Computed values

compound, theory, closest Re separation at the diffusion saddle point (lowest-barrier hop) [Å], "adatom height at the transition state of the easiest hop, relative to the clean surface's outermost atom [Å]", Bader charge at the saddle point for the most favorable hop [e], magnitude of the adatom's Hirshfeld spin moment at the transition state of the lowest-barrier hop [μB]
Zr/Re(0001) (single adatom), r²SCAN+rVV10, 2.51, 2.06, 1.08, 0.10